Formula	System	Functional	Remark	Rice-Wang change in work of separation per solute atom, solute on the CuAl2 fracture surface (negative if embrittling) [eV]
substitutional Ti (for Cu) at the Al-terminated θ-CuAl2 (001) ‖ TiN (001) coincidence-site interface	one solute per 0.72 nm² of interface, lattice-matched at 1:4 surface cells with a 0° twist, mismatch strain of 0.3% and 0.3% taken up by TiN	DFT-PBEsol	the same calculation in r2SCAN missed its lab check; an idealized interface, with no sites tried inside the TiN; may depend strongly on the coverage	0.21